According to r2SCAN+rVV10, As2 Ba2 Bi1 in Immm, #71 has a field gradient Vzz at Bi of -127.31 10²¹ V/m², an asymmetry η of the gradient at Bi of 0.04 and a frequency of ²⁰⁹Bi's highest NQR line of 216.5 MHz.
According to r2SCAN+rVV10, Ba2 Bi1 Br2 Sb1 in P-4m2, #115 has a field gradient Vzz at Bi of -138.59 10²¹ V/m², an asymmetry η of the gradient at Bi of 0.00 and a frequency of ²⁰⁹Bi's highest NQR line of 235.7 MHz.